DFT results

IrRh<sub>5</sub>Zr<sub>2</sub> (space group Pbam)
functional: r2SCAN
bulk modulus B: 240 GPa

Ni<sub>3</sub>RuY<sub>4</sub> (space group P4/mmm)
functional: r2SCAN
bulk modulus B: 96 GPa

BaClN<sub>3</sub> (space group P2<sub>1</sub>/m)
functional: r2SCAN
hole effective mass at 10° from the a axis: 3.9 m_0
m<sub>h</sub>* along b: 13 m_0
hole effective mass m<sub>h</sub>* at 10° from the (001) normal: 20 m_0

Ho6Cu16Al7 (space group Fm-3m)
functional: r2SCAN
Ho 5d partial density of states at the Fermi level per eV per Ho atom: 0.93
Cu 3d partial density of states at the Fermi level per eV per Cu atom: 0.12
Al 3p partial density of states at the Fermi level per eV per Al atom: 0.49

CaPb (space group P4/mmm)
functional: r2SCAN
single-crystal elastic constant C11: 73.5 GPa
single-crystal elastic constant C12: 17.9 GPa
single-crystal elastic constant C13: 20.9 GPa
single-crystal elastic constant C33: 87.8 GPa
single-crystal elastic constant C44: 19.2 GPa
single-crystal elastic constant C66: 17.4 GPa

SrMgPt (space group P-62m)
functional: r2SCAN
cell volume per atom: 24.0 Å3/atom

CaMg<sub>9</sub>Zn<sub>2</sub> (space group I4<sub>1</sub>/amd)
functional: r2SCAN
ΔH<sub>f</sub>: -0.07 eV/atom

weberite-type Gd<sub>3</sub>NbO<sub>7</sub> (space group C222<sub>1</sub>)
functional: r2SCAN
energy separation to the next valence band of the same spin: 0.03 eV

LaSc<sub>2</sub>Zr (space group Pmmm)
functional: r2SCAN
σ<sub>abs</sub>/V for a small spherical nanoparticle in water at λ = 400–700 nm: 17 μm²/μm³
σ<sub>abs</sub>/V for a small spherical nanoparticle in water at λ = 700–1350 nm: 4.8 μm²/μm³

Br<sub>6</sub>CaK<sub>2</sub>Pb (space group P2<sub>1</sub>/c)
functional: r2SCAN+rVV10
average Bader volume per K atom: 22.0 Å^3
average Bader volume per Ca atom: 13.7 Å^3
average Bader volume per Pb atom: 24.9 Å^3
average Bader volume per Br atom: 42.3 Å^3

Zr3Pd3Al2 (space group P63/mcm)
functional: r2SCAN
average Bader charge of Zr: 1.38 e
average Bader charge of Pd: -2.09 e
average Bader charge of Al: 1.07 e

Cl<sub>10</sub>Mg<sub>3</sub>Rb<sub>4</sub> (space group I4/mmm)
functional: r2SCAN+rVV10
cell volume per atom: 26.0 Å3/atom

Ba<sub>2</sub>NPtSb (space group P4/mmm), 121Sb Mössbauer spectroscopy
functional: r2SCAN+rVV10
Sb Mössbauer shift δ (w.r.t. InSb): 0.14 mm/s
eQV_zz(Sb): -15.79 mm/s
V<sub>zz</sub>(Sb): 36.0 ×10²¹ V/m²
electric field gradient asymmetry η at the antimony nucleus: 0.00

Pt<sub>5</sub>Ti (space group Cmmm)
functional: r2SCAN
spectral reflectance R(λ) at 450 nm: 65 %
spectral reflectance R(λ) at 550 nm: 66 %
spectral reflectance R(λ) at 633 nm: 67 %
spectral reflectance R(λ) at 650 nm: 66 %

CaGaPd (space group Pnma)
functional: r2SCAN
spectral reflectance R(λ) at 450 nm: 51 %
spectral reflectance R(λ) at 550 nm: 57 %
spectral reflectance R(λ) at 633 nm: 65 %
spectral reflectance R(λ) at 650 nm: 66 %

C<sub>8</sub>H<sub>24</sub>O<sub>12</sub>Si<sub>8</sub> (space group R-3)
functional: r2SCAN+rVV10 shifted to the HSE06 gap
static refractive index n(0): 1.51
ε<sub>inf</sub>: 2.28
RI at 589 nm: 1.52
long-wavelength Δn: 0.001
Δn(589 nm): 0.001
reciprocal dispersive power: 75

Rb2PbRhCl8 (space group P-1)
functional: HSE06
calculated smallest direct gap: 0.87 eV

AgCr<sub>2</sub>KO<sub>7</sub> (space group Pnma)
functional: r2SCAN
O 2p electron count per atom (filled states): 4.7
O 2p-band center vs. VBM (occupied states): -3.33 eV

Y2NiAg (space group Amm2)
functional: r2SCAN
σ<sub>abs</sub>/V for a small spherical nanoparticle in water at λ = 400–700 nm: 23 μm²/μm³
σ<sub>abs</sub>/V for a small spherical nanoparticle in water at λ = 700–1350 nm: 6.3 μm²/μm³

ScPt (space group Cmcm)
functional: r2SCAN
calculated band-gap energy (incl. SOC): 0.00 eV
expt.: ScPt (CsCl type, Pm-3m): band gap = 0 eV (a metal, no gap)

SrCo2SbN (space group Cmcm)
functional: r2SCAN
N 2p electron count per atom (filled states): 4.3
occupied N 2p band center relative to the Fermi level: -4.66 eV

As<sub>2</sub>GaRb<sub>2</sub> (space group P2<sub>1</sub>/c)
functional: r2SCAN+rVV10
CBM effective mass: 0.79 m_0

MgNi<sub>4</sub>Ti<sub>3</sub> (space group R-3m)
functional: r2SCAN
σ<sub>abs</sub>/V for a small spherical nanoparticle in water at λ = 400–700 nm: 11 μm²/μm³
σ<sub>abs</sub>/V for a small spherical nanoparticle in water at λ = 700–1350 nm: 8.0 μm²/μm³

C<sub>12</sub>H<sub>18</sub> (space group R-3)
functional: r2SCAN with spin–orbit coupling
r²SCAN bandgap including SOC: 4.19 eV